Ta4C3Sb2 (P-3m1); a learned potential, on slabs that it relaxed and DFT didn't; mean surface energy γ of the equilibrium morphology (slabs relaxed by ML force field, not by DFT) 0.52 J/m2; area fraction of the dominant facet family in the Wulff shape (MLIP-relaxed slabs, no DFT relaxation) 80 %; flatness of the Wulff construction from slabs optimized with a machine-learned interatomic potential and not with DFT 7.52; elongation of the Wulff construction from slabs optimized with a machine learning interatomic potential but not with DFT 1; equilibrium morphology sphericity (slabs optimised by ML potential, not by DFT) 0.50
CsGaTe2 (I4/mcm); a learned potential, on slabs that it relaxed and DFT didn't; mean surface energy γ of the equilibrium morphology (slabs relaxed by ML force field, not by DFT) 0.27 J/m2; area fraction of the dominant facet family in the Wulff shape (MLIP-relaxed slabs, no DFT relaxation) 42 %; flatness of the Wulff construction from slabs optimized with a machine-learned interatomic potential and not with DFT 1; elongation of the Wulff construction from slabs optimized with a machine learning interatomic potential but not with DFT 1.29; equilibrium morphology sphericity (slabs optimised by ML potential, not by DFT) 0.95
Mg20Sb13 (P-1); a learned potential, on slabs that it relaxed and DFT didn't; mean surface energy γ of the equilibrium morphology (slabs relaxed by ML force field, not by DFT) 0.41 J/m2; area fraction of the dominant facet family in the Wulff shape (MLIP-relaxed slabs, no DFT relaxation) 35 %; flatness of the Wulff construction from slabs optimized with a machine-learned interatomic potential and not with DFT 1.45; elongation of the Wulff construction from slabs optimized with a machine learning interatomic potential but not with DFT 1.07; equilibrium morphology sphericity (slabs optimised by ML potential, not by DFT) 0.87
InLa8 (I4/mmm), face: (0 0 1); a learned potential, on slabs that it relaxed and DFT didn't; mean surface energy γ of the equilibrium morphology (slabs relaxed by ML force field, not by DFT) 0.89 J/m2; area fraction of the dominant facet family in the Wulff shape (MLIP-relaxed slabs, no DFT relaxation) 43 %; flatness of the Wulff construction from slabs optimized with a machine-learned interatomic potential and not with DFT 1; elongation of the Wulff construction from slabs optimized with a machine learning interatomic potential but not with DFT 1.01; equilibrium morphology sphericity (slabs optimised by ML potential, not by DFT) 0.95; proportion of the equilibrium habit covered by {001} faces, based on MLP-relaxed slabs without DFT re-relaxation 11 %
Ca2NaNTe (P4/mmm), face: (0 0 1); a learned potential, on slabs that it relaxed and DFT didn't; mean surface energy γ of the equilibrium morphology (slabs relaxed by ML force field, not by DFT) 0.79 J/m2; area fraction of the dominant facet family in the Wulff shape (MLIP-relaxed slabs, no DFT relaxation) 51 %; flatness of the Wulff construction from slabs optimized with a machine-learned interatomic potential and not with DFT 1; elongation of the Wulff construction from slabs optimized with a machine learning interatomic potential but not with DFT 1; equilibrium morphology sphericity (slabs optimised by ML potential, not by DFT) 0.91; proportion of the equilibrium habit covered by {001} faces, based on MLP-relaxed slabs without DFT re-relaxation 3 %
Ti2Nb2N5 (Cmcm); a learned potential, on slabs that it relaxed and DFT didn't; mean surface energy γ of the equilibrium morphology (slabs relaxed by ML force field, not by DFT) 1.53 J/m2; area fraction of the dominant facet family in the Wulff shape (MLIP-relaxed slabs, no DFT relaxation) 38 %; flatness of the Wulff construction from slabs optimized with a machine-learned interatomic potential and not with DFT 1.22; elongation of the Wulff construction from slabs optimized with a machine learning interatomic potential but not with DFT 1.1; equilibrium morphology sphericity (slabs optimised by ML potential, not by DFT) 0.81
Bi8Ru2Ti18CsO (P-3m1), face: (0 0 1); a learned potential, on slabs that it relaxed and DFT didn't; mean surface energy γ of the equilibrium morphology (slabs relaxed by ML force field, not by DFT) 0.55 J/m2; area fraction of the dominant facet family in the Wulff shape (MLIP-relaxed slabs, no DFT relaxation) 70 %; flatness of the Wulff construction from slabs optimized with a machine-learned interatomic potential and not with DFT 4.6; elongation of the Wulff construction from slabs optimized with a machine learning interatomic potential but not with DFT 1; equilibrium morphology sphericity (slabs optimised by ML potential, not by DFT) 0.64; proportion of the equilibrium habit covered by {001} faces, based on MLP-relaxed slabs without DFT re-relaxation 70 %
LiGe3P3 (P4/m); a learned potential, on slabs that it relaxed and DFT didn't; mean surface energy γ of the equilibrium morphology (slabs relaxed by ML force field, not by DFT) 0.50 J/m2; area fraction of the dominant facet family in the Wulff shape (MLIP-relaxed slabs, no DFT relaxation) 77 %; flatness of the Wulff construction from slabs optimized with a machine-learned interatomic potential and not with DFT 1; elongation of the Wulff construction from slabs optimized with a machine learning interatomic potential but not with DFT 2.25; equilibrium morphology sphericity (slabs optimised by ML potential, not by DFT) 0.80
SnGe6As2 (P-3m1); a learned potential, on slabs that it relaxed and DFT didn't; mean surface energy γ of the equilibrium morphology (slabs relaxed by ML force field, not by DFT) 0.17 J/m2; area fraction of the dominant facet family in the Wulff shape (MLIP-relaxed slabs, no DFT relaxation) 84 %; flatness of the Wulff construction from slabs optimized with a machine-learned interatomic potential and not with DFT 9.65; elongation of the Wulff construction from slabs optimized with a machine learning interatomic potential but not with DFT 1; equilibrium morphology sphericity (slabs optimised by ML potential, not by DFT) 0.45
Hg11Te12 (P-42m); a learned potential, on slabs that it relaxed and DFT didn't; mean surface energy γ of the equilibrium morphology (slabs relaxed by ML force field, not by DFT) 0.19 J/m2; area fraction of the dominant facet family in the Wulff shape (MLIP-relaxed slabs, no DFT relaxation) 53 %; flatness of the Wulff construction from slabs optimized with a machine-learned interatomic potential and not with DFT 2.3; elongation of the Wulff construction from slabs optimized with a machine learning interatomic potential but not with DFT 1; equilibrium morphology sphericity (slabs optimised by ML potential, not by DFT) 0.81
Sn5Cu6Li11NaGe (P3m1); a learned potential, on slabs that it relaxed and DFT didn't; mean surface energy γ of the equilibrium morphology (slabs relaxed by ML force field, not by DFT) 0.69 J/m2; area fraction of the dominant facet family in the Wulff shape (MLIP-relaxed slabs, no DFT relaxation) 48 %; flatness of the Wulff construction from slabs optimized with a machine-learned interatomic potential and not with DFT 1.56; elongation of the Wulff construction from slabs optimized with a machine learning interatomic potential but not with DFT 1; equilibrium morphology sphericity (slabs optimised by ML potential, not by DFT) 0.84
MnNiKSbO6 (P6_322); a learned potential, on slabs that it relaxed and DFT didn't; mean surface energy γ of the equilibrium morphology (slabs relaxed by ML force field, not by DFT) 0.77 J/m2; area fraction of the dominant facet family in the Wulff shape (MLIP-relaxed slabs, no DFT relaxation) 46 %; flatness of the Wulff construction from slabs optimized with a machine-learned interatomic potential and not with DFT 2.2; elongation of the Wulff construction from slabs optimized with a machine learning interatomic potential but not with DFT 1; equilibrium morphology sphericity (slabs optimised by ML potential, not by DFT) 0.84
SnZnP2 (Pna2_1); a learned potential, on slabs that it relaxed and DFT didn't; mean surface energy γ of the equilibrium morphology (slabs relaxed by ML force field, not by DFT) 0.97 J/m2; area fraction of the dominant facet family in the Wulff shape (MLIP-relaxed slabs, no DFT relaxation) 23 %; flatness of the Wulff construction from slabs optimized with a machine-learned interatomic potential and not with DFT 1.04; elongation of the Wulff construction from slabs optimized with a machine learning interatomic potential but not with DFT 1.17; equilibrium morphology sphericity (slabs optimised by ML potential, not by DFT) 0.95
TiZn2Sr4BaN6 (P4/nmm); a learned potential, on slabs that it relaxed and DFT didn't; mean surface energy γ of the equilibrium morphology (slabs relaxed by ML force field, not by DFT) 0.71 J/m2; area fraction of the dominant facet family in the Wulff shape (MLIP-relaxed slabs, no DFT relaxation) 44 %; flatness of the Wulff construction from slabs optimized with a machine-learned interatomic potential and not with DFT 1.62; elongation of the Wulff construction from slabs optimized with a machine learning interatomic potential but not with DFT 1; equilibrium morphology sphericity (slabs optimised by ML potential, not by DFT) 0.82
Sc2CI (P6_3/mmc), face: (0 0 1); a learned potential, on slabs that it relaxed and DFT didn't; mean surface energy γ of the equilibrium morphology (slabs relaxed by ML force field, not by DFT) 0.80 J/m2; area fraction of the dominant facet family in the Wulff shape (MLIP-relaxed slabs, no DFT relaxation) 46 %; flatness of the Wulff construction from slabs optimized with a machine-learned interatomic potential and not with DFT 2.38; elongation of the Wulff construction from slabs optimized with a machine learning interatomic potential but not with DFT 1; equilibrium morphology sphericity (slabs optimised by ML potential, not by DFT) 0.84; proportion of the equilibrium habit covered by {001} faces, based on MLP-relaxed slabs without DFT re-relaxation 46 %
RuCe6Te2 (P-62m); a learned potential, on slabs that it relaxed and DFT didn't; mean surface energy γ of the equilibrium morphology (slabs relaxed by ML force field, not by DFT) 0.98 J/m2; area fraction of the dominant facet family in the Wulff shape (MLIP-relaxed slabs, no DFT relaxation) 29 %; flatness of the Wulff construction from slabs optimized with a machine-learned interatomic potential and not with DFT 1; elongation of the Wulff construction from slabs optimized with a machine learning interatomic potential but not with DFT 1.16; equilibrium morphology sphericity (slabs optimised by ML potential, not by DFT) 0.97
VKTeO5 (P2_1/c); a learned potential, on slabs that it relaxed and DFT didn't; mean surface energy γ of the equilibrium morphology (slabs relaxed by ML force field, not by DFT) 0.42 J/m2; area fraction of the dominant facet family in the Wulff shape (MLIP-relaxed slabs, no DFT relaxation) 27 %; flatness of the Wulff construction from slabs optimized with a machine-learned interatomic potential and not with DFT 1.06; elongation of the Wulff construction from slabs optimized with a machine learning interatomic potential but not with DFT 1.29; equilibrium morphology sphericity (slabs optimised by ML potential, not by DFT) 0.90
cubic TiSrO3; a learned potential, on slabs that it relaxed and DFT didn't; mean surface energy γ of the equilibrium morphology (slabs relaxed by ML force field, not by DFT) 1.36 J/m2; area fraction of the dominant facet family in the Wulff shape (MLIP-relaxed slabs, no DFT relaxation) 42 %; flatness of the Wulff construction from slabs optimized with a machine-learned interatomic potential and not with DFT 1; elongation of the Wulff construction from slabs optimized with a machine learning interatomic potential but not with DFT 1; equilibrium morphology sphericity (slabs optimised by ML potential, not by DFT) 0.97
AlHg2LiO4 (P2/c); a learned potential, on slabs that it relaxed and DFT didn't; mean surface energy γ of the equilibrium morphology (slabs relaxed by ML force field, not by DFT) 0.58 J/m2; area fraction of the dominant facet family in the Wulff shape (MLIP-relaxed slabs, no DFT relaxation) 60 %; flatness of the Wulff construction from slabs optimized with a machine-learned interatomic potential and not with DFT 1.03; elongation of the Wulff construction from slabs optimized with a machine learning interatomic potential but not with DFT 2.28; equilibrium morphology sphericity (slabs optimised by ML potential, not by DFT) 0.82
NiKO2 (C2/m); a learned potential, on slabs that it relaxed and DFT didn't; mean surface energy γ of the equilibrium morphology (slabs relaxed by ML force field, not by DFT) 0.42 J/m2; area fraction of the dominant facet family in the Wulff shape (MLIP-relaxed slabs, no DFT relaxation) 63 %; flatness of the Wulff construction from slabs optimized with a machine-learned interatomic potential and not with DFT 1.78; elongation of the Wulff construction from slabs optimized with a machine learning interatomic potential but not with DFT 2.49; equilibrium morphology sphericity (slabs optimised by ML potential, not by DFT) 0.75
Ga3Fe10Sb4 (P6_3/m); a learned potential, on slabs that it relaxed and DFT didn't; mean surface energy γ of the equilibrium morphology (slabs relaxed by ML force field, not by DFT) 1.44 J/m2; area fraction of the dominant facet family in the Wulff shape (MLIP-relaxed slabs, no DFT relaxation) 53 %; flatness of the Wulff construction from slabs optimized with a machine-learned interatomic potential and not with DFT 1; elongation of the Wulff construction from slabs optimized with a machine learning interatomic potential but not with DFT 1.16; equilibrium morphology sphericity (slabs optimised by ML potential, not by DFT) 0.94
YO2H (P2_1/m); a learned potential, on slabs that it relaxed and DFT didn't; mean surface energy γ of the equilibrium morphology (slabs relaxed by ML force field, not by DFT) 0.72 J/m2; area fraction of the dominant facet family in the Wulff shape (MLIP-relaxed slabs, no DFT relaxation) 33 %; flatness of the Wulff construction from slabs optimized with a machine-learned interatomic potential and not with DFT 1.8; elongation of the Wulff construction from slabs optimized with a machine learning interatomic potential but not with DFT 1.16; equilibrium morphology sphericity (slabs optimised by ML potential, not by DFT) 0.84
LaInAs (P4/nmm); a learned potential, on slabs that it relaxed and DFT didn't; mean surface energy γ of the equilibrium morphology (slabs relaxed by ML force field, not by DFT) 0.72 J/m2; area fraction of the dominant facet family in the Wulff shape (MLIP-relaxed slabs, no DFT relaxation) 65 %; flatness of the Wulff construction from slabs optimized with a machine-learned interatomic potential and not with DFT 1; elongation of the Wulff construction from slabs optimized with a machine learning interatomic potential but not with DFT 1.04; equilibrium morphology sphericity (slabs optimised by ML potential, not by DFT) 0.83
Ta2CsO5F (P4_12_12); a learned potential, on slabs that it relaxed and DFT didn't; mean surface energy γ of the equilibrium morphology (slabs relaxed by ML force field, not by DFT) 1.07 J/m2; area fraction of the dominant facet family in the Wulff shape (MLIP-relaxed slabs, no DFT relaxation) 35 %; flatness of the Wulff construction from slabs optimized with a machine-learned interatomic potential and not with DFT 1.09; elongation of the Wulff construction from slabs optimized with a machine learning interatomic potential but not with DFT 1; equilibrium morphology sphericity (slabs optimised by ML potential, not by DFT) 0.96